{"compound": "gas-phase reaction MoO2Br2 + Si(NH2)4 → MoO2(NH2)Br + SiBr(NH2)3", "system": "second reactant: a molecular model of an amino group; surface modeled: silicon nitride", "method": "ωB97M-V//ωB97X-D3(BJ) (ωB97X-V for some structures)", "remark": "not checked against measurements; the saddle lies below the separated products; another of the model's groups binds in the highest saddle, which may lie too low; a lower saddle may exist", "activation enthalpy ΔH‡ at 298 K for the singlet pathway from isolated reactants [kJ/mol]": -9.8}
{"compound": "the gas-phase oxidative addition IrCl(CO)2 + CH3CH2I → Ir(C2H5)ClI(CO)2", "method": "PBE0-D3(BJ)//ωB97X-D3(BJ)", "remark": "the same calculation in ωB97M-V missed its lab check on activation energies; backside and radical paths weren't searched", "activation enthalpy ΔH‡ at 298 K for the singlet pathway from isolated reactants [kJ/mol]": 0.9}
{"compound": "gas-phase protolysis Ti(CH3)2Cp2 + N2H4 → Ti(NH2NH)(CH3)Cp2 + CH4", "method": "r²SCAN-D4//ωB97X-D3(BJ)", "remark": "the same calculation in ωB97M-V missed its lab check on activation energies", "activation enthalpy ΔH‡ at 298 K for the singlet pathway from isolated reactants [kJ/mol]": 82.7}
{"compound": "homogeneous gas-phase protolytic reaction between RuOF₄ and HCOOH producing RuO(HCOO)F₃ and HF", "method": "r²SCAN-D4//ωB97X-D3(BJ) (ωB97X-V for some structures)", "remark": "the same calculation in ωB97M-V missed its lab check on activation energies; the saddle lies below the separated products", "activation enthalpy ΔH‡ at 298 K for the singlet pathway from isolated reactants [kJ/mol]": -28.7}
{"compound": "gas-phase protolysis NbCp(CO)4 + HCl → NbCl(CO)4 + CpH", "method": "ωB97M-V//ωB97X-D3(BJ)", "remark": "this method missed its lab check on activation energies; a lower saddle may exist", "activation enthalpy ΔH‡ at 298 K for the singlet pathway from isolated reactants [kJ/mol]": 145.5}
{"compound": "homogeneous gas reaction in which MoO₂Cl₂ and SiF₄ swap ligands to yield MoO₂ClF and SiClF₃", "method": "ωB97M-V//ωB97X-D3(BJ)", "remark": "not checked against measurements", "activation enthalpy ΔH‡ at 298 K for the singlet pathway from isolated reactants [kJ/mol]": 97.4}
{"compound": "gas-phase abstraction pathway from SiH₂Cl₂ + Br to SiHCl₂ + HBr", "method": "ωB97M-V//ωB97X-D3(BJ)", "remark": "this method missed its lab check on activation energies; the saddle lies below the separated products", "ΔH‡ (298 K, doublet path, vs. separated reactants) [kJ/mol]": 26.3}
{"compound": "gas-phase abstraction Ru(CH2CHCH2)2(cod) + CH3 → Ru(cyclo[CH2CH2CHCHCH2CHCHCH])(CH2CHCH2)2 + CH4", "system": "cod: 1,5-cyclooctadiene", "method": "r²SCAN-D4//ωB97X-D3(BJ)", "remark": "the same calculation in ωB97M-V missed its lab check on activation energies", "ΔH‡ (298 K, doublet path, vs. separated reactants) [kJ/mol]": 16.6}
{"compound": "the gas-phase oxidative addition RhH(CO)3 + Si2H6 → RhH(SiH3)2(CO)3", "method": "r²SCAN-D4//ωB97X-D3(BJ)", "remark": "the same calculation in ωB97M-V missed its lab check on activation energies", "activation enthalpy ΔH‡ at 298 K for the singlet pathway from isolated reactants [kJ/mol]": 8.2}
{"compound": "the gas-phase silylation NbBr5 + Si2Cl6 → Nb(SiCl3)Br4 + SiBrCl3", "method": "PW6B95-D3(BJ)//ωB97X-D3(BJ)", "remark": "not checked against measurements", "activation enthalpy ΔH‡ at 298 K for the singlet pathway from isolated reactants [kJ/mol]": 148.1}
{"compound": "homogeneous gas-phase protolytic reaction between Al(CH₃O)₂(CH₃) and CH₃OH producing Al(CH₃O)₃ and CH₄", "method": "CCSD(T)//ωB97X-D3(BJ)", "remark": "the same calculation in ωB97M-V missed its lab check on activation energies", "activation enthalpy ΔH‡ at 298 K for the singlet pathway from isolated reactants [kJ/mol]": -7.4}
{"compound": "gas-phase ligand exchange Ti(N(CH3)2)3Cp + AlCl3 → Ti(N(CH3)2)2CpCl + Al(N(CH3)2)Cl2", "method": "r²SCAN-D4//ωB97X-D3(BJ)", "remark": "not checked against measurements; the saddle lies below the separated products", "activation enthalpy ΔH‡ at 298 K for the singlet pathway from isolated reactants [kJ/mol]": -124.2}
{"compound": "homogeneous gas-phase protolytic reaction between BBr(OH)₂ and H₂O producing B(OH)₃ and HBr", "method": "PW6B95-D3(BJ)//ωB97X-D3(BJ)", "remark": "the same calculation in ωB97M-V missed its lab check on activation energies", "activation enthalpy ΔH‡ at 298 K for the singlet pathway from isolated reactants [kJ/mol]": 30.7}
{"compound": "gas-phase protolysis Ni(CH2CHCH2)2 + CH3C(O)OH → Ni(CH2CHCH2)(CH3C(O)O) + CH3CHCH2", "method": "ωB97M-V//ωB97X-D3(BJ)", "remark": "this method missed its lab check on activation energies", "activation enthalpy ΔH‡ at 298 K for the singlet pathway from isolated reactants [kJ/mol]": 39.3}
{"compound": "gas-phase ligand exchange AlH(CH3CH(CH3)O)(CH3) + SiH4 → AlH2(CH3CH(CH3)O) + SiH3CH3", "method": "PW6B95-D3(BJ)//ωB97X-D3(BJ)", "remark": "not checked against measurements", "activation enthalpy ΔH‡ at 298 K for the singlet pathway from isolated reactants [kJ/mol]": 96.6}
{"compound": "gas-phase reaction of RuF₅ with (CH₃)₃CNH₂ to form Ru((CH₃)₃CNH)F₄ by proton transfer and HF elimination", "method": "r²SCAN-D4//ωB97X-D3(BJ)", "remark": "the same calculation in ωB97M-V missed its lab check on activation energies", "ΔH_act at 298 K (quartet PES, separated reactants as zero) [kJ/mol]": -102.8}